First-principles data

At the the mean of r²SCAN and BEEF-vdW level, O/Re(0001) at -2% strain shows an E_ads(O) at 1/4 ML of -3.41 eV, a differential adsorption energy of oxygen on going from 1/4 to 1/2 monolayer of -3.29 eV, an out-of-plane O vibration frequency at 1/4 monolayer of 559 cm⁻¹ and a ΔE_swap of the top two layers with O adsorbed of 0.00 eV atom⁻¹. At the PET-MAD (a learned potential) level, O* on the Pd(111)-supported Al monolayer with +5% applied strain shows an E_ads(O) at 1/4 ML of -5.28 eV, a differential adsorption energy of oxygen on going from 1/4 to 1/2 monolayer of -5.90 eV, a differential O chemisorption energy (1/2 → 1 ML) of -6.66 eV and an out-of-plane O vibration frequency at 1/4 monolayer of 425 cm⁻¹. According to HSE06 (our DFT code, free layers: 2, k points: 12, layers: 4), O on Mo–Tc–Mo(110) under -3% strain has an E_ads(O) at 1/4 ML of -4.52 eV, a differential adsorption energy of oxygen on going from 1/4 to 1/2 monolayer of -3.75 eV and a work-function change Δφ at 1/4 monolayer of -0.12 eV. At the r²SCAN (VASP, free layers: 2, k points: 12, layers: 4) level, O/Zr(0001) at -2% strain shows an E_ads(O) at 1/4 ML of -6.19 eV, a differential adsorption energy of oxygen on going from 1/4 to 1/2 monolayer of -6.03 eV, a differential O chemisorption energy (1/2 → 1 ML) of -5.30 eV, a work-function change Δφ at 1/4 monolayer of -0.20 eV and an out-of-plane O vibration frequency at 1/4 monolayer of 429 cm⁻¹. At the r²SCAN (VASP) level, O on Fe–Cu–Fe(110) under +8.5% strain shows an E_ads(O) at 1/4 ML of -4.06 eV, a differential adsorption energy of oxygen on going from 1/4 to 1/2 monolayer of -2.87 eV, a differential O chemisorption energy (1/2 → 1 ML) of -1.97 eV and an out-of-plane O vibration frequency at 1/4 monolayer of 423 cm⁻¹. According to PET-MAD (a learned potential), O/Ce(111) at +2% strain has an E_ads(O) at 1/4 ML of -6.95 eV, a differential adsorption energy of oxygen on going from 1/4 to 1/2 monolayer of -6.57 eV, a differential O chemisorption energy (1/2 → 1 ML) of -5.45 eV and an out-of-plane O vibration frequency at 1/4 monolayer of 178 cm⁻¹. At the PET-MAD (a learned potential) level, O* on the Ir(111)-supported Ti monolayer with +4% applied strain shows an E_ads(O) at 1/4 ML of -6.96 eV, a differential adsorption energy of oxygen on going from 1/4 to 1/2 monolayer of -6.84 eV, a differential O chemisorption energy (1/2 → 1 ML) of -6.17 eV and an out-of-plane O vibration frequency at 1/4 monolayer of 503 cm⁻¹. At the the mean of r²SCAN and BEEF-vdW level, O on Pt–Ir–Pt(111) under -2.5% strain shows an E_ads(O) at 1/4 ML of -0.793 eV, a differential adsorption energy of oxygen on going from 1/4 to 1/2 monolayer of -0.21 eV, a differential O chemisorption energy (1/2 → 1 ML) of 0.796 eV, an out-of-plane O vibration frequency at 1/4 monolayer of 473 cm⁻¹ and a ΔE_swap of the top two layers with O adsorbed of -0.25 eV atom⁻¹. At the PET-MAD (a learned potential) level, an O adlayer on a monolayer Ir film on the Au(111) substrate shows an E_ads(O) at 1/4 ML of -4.39 eV, a differential adsorption energy of oxygen on going from 1/4 to 1/2 monolayer of -3.12 eV, a differential O chemisorption energy (1/2 → 1 ML) of -2.31 eV and an out-of-plane O vibration frequency at 1/4 monolayer of 341 cm⁻¹. At the HSE06 (our DFT code) level, O/Ir(111) at +2.6% strain shows an E_ads(O) at 1/4 ML of -1.48 eV and a work-function change Δφ at 1/4 monolayer of 0.22 eV. At the PET-MAD (a learned potential) level, oxygen on a monolayer of Mg on Au on Mg(0001) at -1% strain shows an E_ads(O) at 1/4 ML of -5.46 eV, a differential adsorption energy of oxygen on going from 1/4 to 1/2 monolayer of -5.64 eV, a differential O chemisorption energy (1/2 → 1 ML) of -5.46 eV and an out-of-plane O vibration frequency at 1/4 monolayer of 288 cm⁻¹. At the PET-MAD (a learned potential) level, oxygen on a monolayer of Pt on Ir on Ti(0001) shows an E_ads(O) at 1/4 ML of -2.49 eV, a differential adsorption energy of oxygen on going from 1/4 to 1/2 monolayer of -1.85 eV, a differential O chemisorption energy (1/2 → 1 ML) of -0.545 eV and an out-of-plane O vibration frequency at 1/4 monolayer of 346 cm⁻¹.